DFT results

* reaction Cu(Me-amd)* → Cu* + Me-amd* on Al-terminated θ-CuAl2(001), Me-amd: N,N'-dimethylacetamidinate: harmonic transition-state theory on RPBE//rev-vdW-DF2 (remark: no saddle, as the path falls straight to the products) log10 k_f(200 °C) in s⁻¹ 5.7, log10 k_f(300 °C) in s⁻¹ 6.8, log10 k_f(400 °C) in s⁻¹ 7.5, log10 of the reactive sticking coefficient at 300 °C 0.0
* 2H-WS2 (space group P63/mmc), interstitial P: r²SCAN+rVV10 with HSE06 band edges (remark: a lower state may be missing) highest stable defect charge state 0.00 e, lowest value of q among the stable charge states -1 e
* gas-phase reaction NbO(NEt2)3 → NbO(NEt2)2 + NEt2: ωB97M-V//PBE0-D3(BJ) (remark: not checked against measurements) BDE_298 346.7 kJ/mol, reaction free energy at 298 K and 1 bar 286 kJ/mol, reaction free energy at 500 K and 1 bar 243 kJ/mol, reaction free energy at 700 K and 1 bar 201 kJ/mol
* gaseous PFCl2, name: dichlorofluorophosphine: ωB97M-V//ωB97X-D3(BJ) P 3p contribution to the orbital occupied by the extra electron at the optimized anion geometry 73 %, Cl 3p contribution to the orbital occupied by the extra electron at the optimized anion geometry 18 %, F 2p contribution to the orbital occupied by the extra electron at the optimized anion geometry 6 %, rms radius of the anion orbital holding the extra electron after geometry relaxation 1.7 Å
* antipolar orthorhombic (Pbca) HfO2 with Al on 12.5% of the cation sites and compensating vacancies on 3.12% of the O sites, with the dopants filling adjacent cation planes in turn, normal to the polar phase's c axis, supercell of Hf28Al4O62, σ_ij = 0 for all components: r²SCAN+rVV10 (remark: not checked against measurements) calculated VBM–CBM gap (counting any defect levels) 4.55 eV
* gaseous SiI3OC(CH3)(CHC(CH3)(O)): PBE0-D3(BJ) d_min(C-H) 1.080 Å, d_max(C-H) 1.09 Å, minimum C-C distance 1.370 Å, maximum C-C bond length 1.48 Å, d_min(C-O) 1.270 Å, d_max(C-O) 1.30 Å
* HF2⁻-mediated Zr–O bond breaking with NH4⁺ participation in the ZrO2 model compound Zr(OH)3-OZr(OH)3 in water, reactants plus 3 explicit H2O, preformed etchant complex conc. 1 M, incoming group attaches to the metal first: ωB97M-V/C-PCM//B3LYP-D4 (remark: this method missed its lab check; includes the metal's uptake of water; the metal may hold too few waters; forms with a further bridge, which can be much lower, were left out) Gibbs free energy of the product complex relative to the separated reactants at 25 °C -133.3 kJ/mol
* methylated a-SiO2 representing SiOCH, with surface densities of 2.8 nm⁻² for Si-CH3 and 1.4 nm⁻² for OH, H2 adsorbed on a full inhibitor layer of acetic acid (bound by AcOH + OH* → C2H3O2* + H2O; 0.7 per nm²), surface cell area 1.45 nm², p = 10 Pa: transition-state theory on r²SCAN+rVV10 (remark: this method missed its lab check on layers' densities and losses; one patch of a glass that a learned potential made; the slab may have a lower form) log10(equilibrium coverage) of the molecularly adsorbed species at 250 °C, as a fraction of sites and with reactions neglected -7.4
* gas-phase reaction Al(tBu)3 → AlH(tBu)2 + Me2C=CH2: transition-state theory on r²SCAN-D4//PBE0-D3(BJ) (remark: not checked against measurements) log10 of the HPL rate constant k∞ in s⁻¹ at 200 °C 1.2, log10 of the HPL rate constant k∞ in s⁻¹ at 300 °C 3.3, log10 of the HPL rate constant k∞ in s⁻¹ at 400 °C 4.8
* GaP (space group No. 216), As_Ga at the (111) CTB, rotational twin, q = 0, referenced to the corresponding bulk site: PBEsol on rescaled r²SCAN geometries (VASP) (remark: not checked against measurements) E_site (hexagonal stacking, 1.2 Å from the fault midplane toward the anion face) -0.051 eV, E_site at d = 2.0 Å from the fault center (cation-face side, cubic layer) -0.137 eV
* amorphous InGaZnO4 (cooled at 270 K/ps), O atom (neighbours Ga at 1.92 Å (which has 4 O), Zn at 1.96 Å (4 O), Zn at 2.07 Å (4 O), Zn at 2.08 Å (4 O); 2.9 Å from the defect) at an O vacancy (charge +2; the missing O was bonded to 2 In and 2 Zn; nearest metals In at 2.4 Å, Zn at 2.4 Å, In at 2.4 Å, Zn at 2.5 Å and Zn at 3.2 Å): r²SCAN ΔSCF (remark: not checked against measurements; a learned potential made the glass; without the cell's charged background, about 0.2 eV higher per unit of positive charge) O 1s BE shift vs. mean O BE of the defect-free film 0.86 eV
* gas-phase reaction Li(NEtMe) → LiH + MeN=CHMe: ωB97M-V//PBE0-D3(BJ) in PySCF (remark: not checked against measurements; the saddle lies below the separated products) Δ‡H at 298 K (one step) 80.4 kJ/mol
* hexagonal wurtzite ZnO with 4.17% oxygen deficiency in the form of uncompensated vacancies, supercell of Zn48O46, σ_ij = 0 for all components: LDA (remark: the same calculation in HSE06 missed its lab check) calculated VBM–CBM gap (counting any defect levels) 1.63 eV
* bare W(110), reaction Hacac → C5H7O2* + H* (by C-H scission; Hacac = acetylacetone (enol)), 1.13 nm² cell, gas at 10 Pa: transition-state theory on r²SCAN+rVV10 (remark: this method missed its lab check on sticking probabilities) log10 of the net rate per site in s⁻¹ at 150 °C, ignoring competing reactions 4.4, log10 of the net rate per site in s⁻¹ at 250 °C, ignoring competing reactions 4.4, log10 of the net rate per site in s⁻¹ at 350 °C, ignoring competing reactions 4.3, log10 of the net rate per site in s⁻¹ at 450 °C, ignoring competing reactions 4.3
* Cl adsorbed on clean Al(111), coverage 1.2 nm⁻², removal of one surface atom as AlCl(g), 0.83 nm² surface cell: r²SCAN+rVV10 (remark: not checked against measurements; an upper bound) removal energy at the easiest site found, with any ligands taken from the surface 2.70 eV
* diamond cubic Si (space group No. 227), oxygen–aluminum complex (O_i–Al_Si), charge 0, spin 1/2, about Cs symmetry, nucleus: Si with 3 Si at 2.32 to 2.35 Å and 1 Al at 2.39 Å, 4.17 Å from the atom with the most spin, mean of 2 alike: r²SCAN on HSE06 geometries (remark: this charge is never the stable one; probably depends on the cell's size; sensitive to the k-mesh) Voronoi atomic spin population ρ 0.026 electrons